Q: What does r²SCAN+rVV10 give for the reaction Si-CH3 + HCl → Si-Cl + CH4 of one molecule with one Si-CH3 bond in hydrogenated amorphous silicon carbonitride (SiCN:H) with 39% H (modelled as Si36N22C28H54) (at one 1.87 Å bond picked for a low transition state, with the attacked Si bonded to 1 N and 3 C, and the leaving C to 3 H and 1 Si at angles of 111°, 111° and 112° to the bond, with the molecule beside it, before it reacts) (remark: the glass is a bond-switching model)?
A: The Bader charge on the attacked Si atom is 2.88 e, the q_Bader(leaving C) is -0.66 e, the net atomic charge of the molecule's Cl from Bader analysis is -0.30 e and the atoms-in-molecules (AIM) net charge of the transferred hydrogen is 0.30 e.

Q: What does r²SCAN+rVV10 give for the reaction Si-O + HF → Si-F + H-O of one molecule with one Si-O bond in SiO2 with an amorphous structure (at one typical 1.63 Å bond of the attacked SiO4 unit, leaving O shared by 2 Si with a bond angle of 128°, molecule adjacent prior to reaction) (remark: a learned potential made the glass)?
A: The Bader charge on the attacked Si atom is 3.26 e, the q_Bader(leaving O) is -1.63 e, the net atomic charge of the molecule's F from Bader analysis is -0.79 e and the atoms-in-molecules (AIM) net charge of the transferred hydrogen is 0.76 e.

Task: estimate the r²SCAN+rVV10 result for the reaction Si-Si + H2 → Si-H + H-Si of one molecule with one Si-Si bond in amorphous hydrogenated silicon carbide (a-SiC:H) containing 42 at.% hydrogen (Si40C44H60 model) (at one 2.4 Å bond picked as typical, with the attacked Si bonded to 3 C and 1 Si, and the leaving Si to 1 H, 1 C and 2 Si at angles of 106°, 107° and 115° to the bond, with the molecule beside it, before it reacts) (remark: the glass is a bond-switching model).
Answer: Bader charge on the attacked Si atom 2.21 e, q_Bader(leaving Si) 1.09 e, QTAIM charge of the molecule's attacking H atom 0.00 e and atoms-in-molecules (AIM) net charge of the transferred hydrogen -0.01 e

Task: estimate the r²SCAN+rVV10 result for the reaction Si-O + HCl → Si-Cl + H-O of one molecule with one Si-O bond in porous OSG (SiCOH) with CH3/Si = 2/3 (Si27C18O45H54 cell) (at one 1.64 Å bond picked for a low transition state, with the attacked Si bonded to 3 O and 1 C, and the leaving O to 2 Si at an angle of 133° to the bond, before the molecule comes) (remark: the glass is a bond-switching model).
Answer: Bader charge on the attacked Si atom 3.16 e and q_Bader(leaving O) -1.64 e

Q: What does r²SCAN+rVV10 give for the reaction Si-H + CH3OH → Si-OCH3 + H2 of one molecule with one Si-H bond in amorphous silicon nitride with 20 at.% incorporated H (SiN:H, simulated as Si44N62H26) (at one 1.47 Å bond picked as typical, with the attacked Si bonded to H at 1.47, N at 1.70, N at 1.73 and N at 1.78 Å, and the leaving H to 1 Si, before the molecule comes) (remark: the glass is a bond-switching model)?
A: The Bader charge on the attacked Si atom is 2.99 e and the q_Bader(leaving H) is -0.66 e.

Q: What does r²SCAN+rVV10 give for the reaction Si-O + HF → Si-F + H-O of one molecule with one Si-O bond in SiOCN (amorphous, 11 at% H, model formula Si40O40N18C10H14) (at one 1.65 Å bond picked for a low transition state, with the attacked Si bonded to 1 O, 2 N and 1 C, and the leaving O to 2 Si at an angle of 121° to the bond, with the molecule beside it, before it reacts) (remark: the glass is a bond-switching model)?
A: The Bader charge on the attacked Si atom is 3.05 e, the q_Bader(leaving O) is -1.62 e, the net atomic charge of the molecule's F from Bader analysis is -0.78 e and the atoms-in-molecules (AIM) net charge of the transferred hydrogen is 0.74 e.